Simulation summary

Zn<sub>3</sub>Y<sub>2</sub>Si (Pmc2<sub>1</sub>, No. 26)
functional: r2SCAN
volume: 19.5 Å^3/atom

NaSCN (Pnma, No. 62)
functional: r2SCAN
pressure coefficient of the band gap dE_g/dP: -49.6 meV/GPa
calculated ∂E<sub>g</sub>/∂(ln V): 0.86 eV
calculated slope of the minimum direct gap vs. ln(V/V<sub>0</sub>): 0.34 eV
bulk modulus under hydrostatic loading: 17.2 GPa

UH4C8O6 (P-1, No. 2)
functional: r2SCAN+rVV10
stiffness matrix element C<sub>24</sub>: -15.3 GPa
stiffness matrix element C<sub>25</sub>: -12.1 GPa
stiffness matrix element C<sub>26</sub>: 5.5 GPa
stiffness matrix element C<sub>34</sub>: -42.8 GPa
stiffness matrix element C<sub>35</sub>: -31.9 GPa
stiffness matrix element C<sub>36</sub>: 21.7 GPa

PuZnCsCl<sub>6</sub> (P312, No. 149)
functional: r2SCAN+U
volume magnetization μ<sub>0M</sub>: 0.19 T